Calculated properties

compound & system & theory & remark & result \\
\hline
Ru(0001) with 1.0 Cl/nm² on the terrace & etch step *RuCl2 + *Cl → RuCl3(g) (the Ru is an adatom, and takes Cl from the terrace), simulation cell with a 1.01 nm² cross-section parallel to the surface & r²SCAN+rVV10 & not checked against measurements; the open-shell product is less sure; the products lie above the transition state; the saddle covers only part of the step; the saddle may be that of another motion & overall barrier including desorption (largest rise from any state to a later one) 6.23 eV \\
Pca2₁ Hf0.5Zr0.5O2 with 6.25% Sc on cation sites, compensated by vacancies on 1.56% of O sites & εxx = εyy = +1% referred to the polar phase's (111) plane, this phase's own lowest-energy orientation, one SQS realization, Hf15Zr15Sc2O63 & HSE06 on r²SCAN+rVV10 geometries & not checked against measurements & shift of the highest occupied level from its position in the polar Pca2_1 film, using anion alignment 0.00 eV; CBM relative to the polar Pca21 film's CBM, anion-aligned 0.00 eV \\